HSE12s gives the La<sub>3</sub>Pd<sub>2</sub>NiSn<sub>3</sub> (10-10) surface (P-62m) (film thickness 6.6 Å) (remark: doubtful: it includes the strain energy of another functional's geometry) a surface energy γ of 1.11 J/m². LDA predicts that the Ga<sub>3</sub>B<sub>2</sub>P<sub>3</sub>Sb<sub>2</sub> (11-20) surface (R3m) (film thickness 7.5 Å) (remark: doubtful: it includes the strain energy of another functional's geometry) has a surface energy γ of 0.61 J/m². vdW-DF-cx predicts that the PdAgS<sub>4</sub> (010) surface (P2/c) (film thickness 7.7 Å) (remark: doubtful: it includes the strain energy of another functional's geometry) has a surface energy γ of 0.46 J/m². HSE06 predicts that the SrPdP (11-20) surface (P6<sub>3</sub>/mmc) (film thickness 8.2 Å) (remark: doubtful: it includes the strain energy of another functional's geometry) has a surface energy γ of 1.05 J/m². rev-vdW-DF2 gives the YCo<sub>4</sub>Sn<sub>2</sub>Ge<sub>4</sub> (100) surface (I-42m) (film thickness 9.8 Å) (remark: doubtful: it includes the strain energy of another functional's geometry) a surface energy γ of 1.60 J/m². MACE-MPA-0 (machine-learned potential) gives the BaPtZn (11-20) surface (P-6m2) (film thickness 8.8 Å) a surface energy γ of 0.62 J/m². CHGNet 0.3.0+D3(BJ) (machine-learned potential) predicts that the (100) surface of LiVF6 (C2/m) (11.3 Å film) has a surface energy γ of 0.12 J/m². HISS gives the Sn<sub>2</sub>GeSe<sub>3</sub> (11-20) surface (P3m1) (film thickness 8.2 Å) (remark: doubtful: it includes the strain energy of another functional's geometry) a surface energy γ of 0.12 J/m². HSE06 predicts that the La<sub>5</sub>CoAu<sub>2</sub> (100) surface (Pbam) (film thickness 13.5 Å) (remark: doubtful: it includes the strain energy of another functional's geometry) has a surface energy γ of 0.64 J/m². LDA predicts that the (100) surface of LiFeN (Pmn21) (7.1 Å film) (remark: doubtful: it includes the strain energy of another functional's geometry) has a surface energy γ of 2.26 J/m². HSE06 predicts that the Fe<sub>2</sub>PtNi (100) surface (I-4m2) (film thickness 7.3 Å) (remark: doubtful: it includes the strain energy of another functional's geometry) has a surface energy γ of 1.94 J/m². HSE06 predicts that the CaMnSb<sub>2</sub> (100) surface (P4/nmm) (film thickness 8.6 Å) (remark: not the ground state; doubtful: it includes the strain energy of another functional's geometry) has a surface energy γ of 0.93 J/m². SCAN+rVV10 predicts that the (11-20) surface of HgZn2S2Se (P3m1) (9.9 Å film) (remark: doubtful: it includes the strain energy of another functional's geometry) has a surface energy γ of 0.44 J/m². r2SCAN+SOC gives the Au<sub>3</sub>AgSn<sub>2</sub> (010) surface (Cmcm) (film thickness 7.6 Å) (remark: doubtful: it includes the strain energy of another functional's geometry) a surface energy γ of 0.73 J/m². TM gives the (10-11) surface of Ta3C2 (R-3c) (9.0 Å film) (remark: doubtful: it includes the strain energy of another functional's geometry) a surface energy γ of 3.76 J/m². PET-OMat-S (machine-learned potential) predicts that the Zr<sub>2</sub>ZnIn (100) surface (I4/mmm) (film thickness 10.8 Å) has a surface energy γ of 1.29 J/m². rMS-RPBEl predicts that the Ca<sub>3</sub>InN<sub>3</sub> (0001) surface (P6<sub>3</sub>/m) (film thickness 7.5 Å) (remark: doubtful: it includes the strain energy of another functional's geometry) has a surface energy γ of 0.44 J/m². PBEsol predicts that the YB<sub>2</sub>C (010) surface (Pbam) (film thickness 6.8 Å) has a surface energy γ of 2.71 J/m². r²SCAN gives a Ga2SSeTe(010) slab (Cm) (thickness t = 9.7 Å) a surface energy γ of 0.30 J/m². r2SCAN+SOC gives the LiBaInCl<sub>6</sub> (11-20) surface (P312) (film thickness 13.1 Å) (remark: doubtful: it includes the strain energy of another functional's geometry) a surface energy γ of 0.22 J/m². HSE06 predicts that the SrIrSi (100) surface (P4/nmm) (film thickness 12.2 Å) (remark: doubtful: it includes the strain energy of another functional's geometry) has a surface energy γ of 1.21 J/m². r²SCAN predicts that the (110) surface of Ta8Cr (I4/mmm) (13.8 Å film) has a surface energy γ of 2.54 J/m². HSE06 predicts that the Mg<sub>2</sub>GaAl<sub>2</sub> (001) surface (P2/m) (film thickness 6.9 Å) (remark: doubtful: it includes the strain energy of another functional's geometry) has a surface energy γ of 0.79 J/m². WC predicts that the MnAl<sub>4</sub> (110) surface (I4/m) (film thickness 4.4 Å) (remark: doubtful: it includes the strain energy of another functional's geometry) has a surface energy γ of 1.57 J/m². optB88-vdW predicts that the Ca<sub>5</sub>Au<sub>4</sub>Ge (110) surface (P4/mmm) (film thickness 5.0 Å) (remark: doubtful: it includes the strain energy of another functional's geometry) has a surface energy γ of 0.79 J/m². r²SCAN gives the (11-20) surface of CsAuF6 (R-3) (8.0 Å film) a surface energy γ of 0.10 J/m². LDA gives the FeAsSe (010) surface (P2<sub>1</sub>/c) (film thickness 8.7 Å) (remark: doubtful: it includes the strain energy of another functional's geometry) a surface energy γ of 1.64 J/m². PBEsol predicts that the CaAuInGa (110) surface (Cmc2<sub>1</sub>) (film thickness 4.2 Å) has a surface energy γ of 0.99 J/m². PET-MAD-S 1.6 (machine-learned potential) gives the (010) surface of TlF3 (Pnma) (3.5 Å film) a surface energy γ of 0.33 J/m². HSE06 gives the MgSc<sub>2</sub>Mn (110) surface (P4/mmm) (film thickness 6.7 Å) (remark: doubtful: it includes the strain energy of another functional's geometry) a surface energy γ of 0.87 J/m². HSE06 gives the (110) surface of W3Mo2Ni (Amm2) (7.8 Å film) (remark: doubtful: it includes the strain energy of another functional's geometry) a surface energy γ of 3.33 J/m². PBEsol gives the Y<sub>5</sub>Sn<sub>3</sub> (101) surface (I4/mcm) (film thickness 5.4 Å) a surface energy γ of 1.08 J/m².